{"formula": "BiCuNiS3", "sg": "P2_12_12_1", "case": "evaluated at temperature T = 300 K", "xc": "r2SCAN", "cubic anharmonic force as a percentage of the harmonic force at classical thermal displacements": 20, "four-phonon scattering as a percentage of all scattering of heat-carrying phonons": 10, "Wigner coherence term as a percentage of total κL": 5}
{"formula": "Pd", "case": "evaluated at temperature T = 600 K", "xc": "r2SCAN", "cubic anharmonic force as a percentage of the harmonic force at classical thermal displacements": 25, "four-phonon scattering as a percentage of all scattering of heat-carrying phonons": 21, "Wigner coherence term as a percentage of total κL": 1}
{"formula": "ordered Sr0.5Ca0.5F2", "sg": "I4_1/amd", "case": "evaluated at temperature T = 300 K", "xc": "r2SCAN", "cubic anharmonic force as a percentage of the harmonic force at classical thermal displacements": 20, "four-phonon scattering as a percentage of all scattering of heat-carrying phonons": 9, "Wigner coherence term as a percentage of total κL": 12}
{"formula": "CaAl2P2", "sg": "P6_3/mmc", "case": "evaluated at temperature T = 300 K", "xc": "r2SCAN", "cubic anharmonic force as a percentage of the harmonic force at classical thermal displacements": 17, "four-phonon scattering as a percentage of all scattering of heat-carrying phonons": 7, "Wigner coherence term as a percentage of total κL": 1}
{"formula": "NaIO3", "sg": "Pnma", "case": "evaluated at temperature T = 300 K", "xc": "r2SCAN", "cubic anharmonic force as a percentage of the harmonic force at classical thermal displacements": 18, "four-phonon scattering as a percentage of all scattering of heat-carrying phonons": 16, "Wigner coherence term as a percentage of total κL": 19}
{"formula": "Ca4SiN4", "sg": "P2_1/c", "case": "evaluated at temperature T = 600 K", "xc": "r2SCAN", "cubic anharmonic force as a percentage of the harmonic force at classical thermal displacements": 21, "four-phonon scattering as a percentage of all scattering of heat-carrying phonons": 14, "Wigner coherence term as a percentage of total κL": 37}
{"formula": "AuIn5Te8", "sg": "C2", "case": "evaluated at temperature T = 600 K", "xc": "r2SCAN+rVV10", "cubic anharmonic force as a percentage of the harmonic force at classical thermal displacements": 29, "four-phonon scattering as a percentage of all scattering of heat-carrying phonons": 34, "Wigner coherence term as a percentage of total κL": 26}
{"formula": "InGeTe3", "sg": "R-3", "case": "evaluated at temperature T = 600 K", "xc": "r2SCAN+rVV10", "cubic anharmonic force as a percentage of the harmonic force at classical thermal displacements": 27, "four-phonon scattering as a percentage of all scattering of heat-carrying phonons": 12, "Wigner coherence term as a percentage of total κL": 14}
{"formula": "Y3C4", "sg": "P4/mnc", "case": "evaluated at temperature T = 300 K", "xc": "r2SCAN", "cubic anharmonic force as a percentage of the harmonic force at classical thermal displacements": 16, "four-phonon scattering as a percentage of all scattering of heat-carrying phonons": 9, "Wigner coherence term as a percentage of total κL": 14}
{"formula": "Y2NiPdO6", "sg": "P2_1/c", "case": "evaluated at temperature T = 300 K", "xc": "r2SCAN+U", "cubic anharmonic force as a percentage of the harmonic force at classical thermal displacements": 15, "four-phonon scattering as a percentage of all scattering of heat-carrying phonons": 10, "Wigner coherence term as a percentage of total κL": 8}
{"formula": "beta-Cu3V2O8", "case": "evaluated at temperature T = 300 K", "xc": "r2SCAN", "cubic anharmonic force as a percentage of the harmonic force at classical thermal displacements": 16, "four-phonon scattering as a percentage of all scattering of heat-carrying phonons": 11, "Wigner coherence term as a percentage of total κL": 8}
{"formula": "BaMg2S3", "sg": "Immm", "case": "evaluated at temperature T = 600 K", "xc": "r2SCAN", "cubic anharmonic force as a percentage of the harmonic force at classical thermal displacements": 27, "four-phonon scattering as a percentage of all scattering of heat-carrying phonons": 18, "Wigner coherence term as a percentage of total κL": 18}
{"formula": "Sr4CoTaO8", "sg": "Cmmm", "case": "at 300 K", "xc": "r2SCAN+U", "cubic anharmonic force as a percentage of the harmonic force at classical thermal displacements": 14, "four-phonon scattering as a percentage of all scattering of heat-carrying phonons": 9, "Wigner coherence term as a percentage of total κL": 6}
{"formula": "CrP2S6", "sg": "R3", "case": "evaluated at temperature T = 300 K", "xc": "r2SCAN+rVV10", "cubic anharmonic force as a percentage of the harmonic force at classical thermal displacements": 18, "four-phonon scattering as a percentage of all scattering of heat-carrying phonons": 5, "Wigner coherence term as a percentage of total κL": 1}
{"formula": "inverse trirutile Cr2WO6", "sg": "P42/mnm", "case": "at 300 K", "xc": "r2SCAN+U", "cubic anharmonic force as a percentage of the harmonic force at classical thermal displacements": 14, "four-phonon scattering as a percentage of all scattering of heat-carrying phonons": 3, "Wigner coherence term as a percentage of total κL": 1}
{"formula": "4H-PbI2", "sg": "P63mc", "case": "at 300 K", "xc": "r2SCAN+rVV10", "cubic anharmonic force as a percentage of the harmonic force at classical thermal displacements": 27, "four-phonon scattering as a percentage of all scattering of heat-carrying phonons": 21, "Wigner coherence term as a percentage of total κL": 8}